Calculated properties

| compound | symmetry | method | result |
|---|---|---|---|
| Pb3Si2 | R-3m, No. 166 | PET-OMat-S (machine-learned potential) | shear modulus (Hill average) 13.87 GPa; Young's modulus (Hill average) 37.13 GPa; elastic constant C11 57.78 GPa; elastic constant C12 25.82 GPa; elastic constant C13 27.89 GPa; elastic constant C33 66.05 GPa |
| ZrTi2Al4 | I4/mmm, No. 139 | PET-OMAD-S (machine-learned potential) | shear modulus (Hill average) 63.54 GPa; Young's modulus (Hill average) 157.5 GPa; elastic constant C11 185.5 GPa; elastic constant C12 81.88 GPa; elastic constant C13 63.39 GPa; elastic constant C33 135.3 GPa |
| BeHg3S4 | I-42m, No. 121 | PET-OMAD-S (machine-learned potential) | shear modulus (Hill average) 22.84 GPa; Young's modulus (Hill average) 61.43 GPa; elastic constant C11 85.07 GPa; elastic constant C12 57.29 GPa; elastic constant C13 56.61 GPa; elastic constant C33 82.79 GPa |
| Cd2Zn2SeTe3 | R3m, No. 160 | Stillinger-Weber (force field) | shear modulus (Hill average) 22.19 GPa; Young's modulus (Hill average) 57.94 GPa; elastic constant C11 83.55 GPa; elastic constant C12 35.43 GPa; elastic constant C13 31.93 GPa; elastic constant C33 81.71 GPa |
| BaCuAs | P63/mmc, No. 194 | PET-OMAD-S (machine-learned potential) | shear modulus (Hill average) 33.79 GPa; Young's modulus (Hill average) 83.91 GPa; elastic constant C11 112.5 GPa; elastic constant C12 31.54 GPa; elastic constant C13 32.18 GPa; elastic constant C33 77.21 GPa |
| Zr2NbAu | P4/mmm, No. 123 | MACE-MPA-0 (machine-learned potential) | shear modulus (Hill average) 34.25 GPa; Young's modulus (Hill average) 93.30 GPa; elastic constant C11 168.5 GPa; elastic constant C12 114.4 GPa; elastic constant C13 84.62 GPa; elastic constant C33 131.4 GPa |
| ordered AlP0.25As0.75 | Pmm2, No. 25 | AM05 | shear modulus (Hill average) 41.44 GPa; Young's modulus (Hill average) 104.8 GPa; Poisson's ratio (Hill average) 0.265; Vickers hardness (empirical estimate) 6.258 GPa; longitudinal speed of sound in a polycrystal 6.192 km/s |
| HfZr5C | Cm, No. 8 | PET-MAD-S 1.6 (machine-learned potential) | shear modulus (Hill average) 52.32 GPa; Young's modulus (Hill average) 131.5 GPa; highest zone-centre vibration of the computed cell 504.8 cm⁻¹; energy of mixing from Hf6C and Zr6C in the P-31m structure 0.830 meV/atom; Poisson's ratio (Hill average) 0.256; longitudinal speed of sound in a polycrystal 4.689 km/s |
| InAl2As2Sb | Cm | MACE-MPA-0 (machine-learned potential) | shear modulus (Hill average) 24.36 GPa; Young's modulus (Hill average) 63.82 GPa; highest zone-centre vibration of the computed cell 331.1 cm⁻¹; Poisson's ratio (Hill average) 0.310; Vickers hardness (empirical estimate) 3.679 GPa; longitudinal speed of sound in a polycrystal 4.440 km/s |
| Ga2InNSb2 | Imm2, No. 44 | PET-MAD-S 1.6 (machine-learned potential) | shear modulus (Hill average) 33.33 GPa; Young's modulus (Hill average) 85.16 GPa; Poisson's ratio (Hill average) 0.277; longitudinal speed of sound in a polycrystal 4.234 km/s; transverse speed of sound in a polycrystal 2.350 km/s; elastic Debye temperature 272.2 K |
| YScPdAg | Amm2 | PET-OMat-S (machine-learned potential) | shear modulus (Hill average) 22.55 GPa; Young's modulus (Hill average) 61.58 GPa; Poisson's ratio (Hill average) 0.365; longitudinal speed of sound in a polycrystal 4.006 km/s; transverse speed of sound in a polycrystal 1.845 km/s; elastic Debye temperature 221.5 K |
| CuAsSe | P-3m1, No. 164 | PET-MAD-S 1.6 (machine-learned potential) | shear modulus (Hill average) 22.10 GPa; Young's modulus (Hill average) 59.76 GPa; elastic constant C11 102.0 GPa; elastic constant C12 62.43 GPa; elastic constant C13 38.01 GPa; elastic constant C33 124.3 GPa |